Simulation summary

HfTa3Nb2N6 (space group P3m1) / HSE06 / density of states N(E) averaged over approximately EF ± 0.4 eV: 0.146 states/eV per atom
PdSeS (space group P213) / TPSS / density of states N(E) averaged over approximately EF ± 0.4 eV: 0.596 states/eV per atom
MnCoGa2 intermetallic (space group P4/mmm), V(Mn)^{×}, periodic cell with 32 atoms / PBEsol / density of states N(E) averaged over approximately EF ± 0.4 eV: 0.589 states/eV per atom / spin polarisation near the Fermi level: -16.50 % / total magnetization of the cell: 15.43 Bohr magnetons / largest on-site spin moment: 2.504 Bohr magnetons
Zr2PtPdAl2 intermetallic (space group P-6m2) / HSE12 / density of states N(E) averaged over approximately EF ± 0.4 eV: 0.468 states/eV per atom
Sc8Ge3BiTe4 (space group R-3m), V(Te)^{×} (site 2 of 2), periodic cell with 32 atoms / PBEsol / density of states N(E) averaged over approximately EF ± 0.4 eV: 0.390 states/eV per atom
Sc4IrZn3 intermetallic (space group P4/mmm) / HSE06 / density of states N(E) averaged over approximately EF ± 0.4 eV: 0.463 states/eV per atom
Ag3CuAl3 intermetallic (space group I4mm) / HSE12 / density of states N(E) averaged over approximately EF ± 0.4 eV: 0.207 states/eV per atom
Ni3Cu4 intermetallic (space group I4/mmm), H(i)^{×}, periodic cell with 35 atoms / BEEF-vdW / density of states N(E) averaged over approximately EF ± 0.4 eV: 0.929 states/eV per atom / spin polarisation near the Fermi level: -19.16 % / total magnetization of the cell: 2.979 Bohr magnetons / largest on-site spin moment: 0.363 Bohr magnetons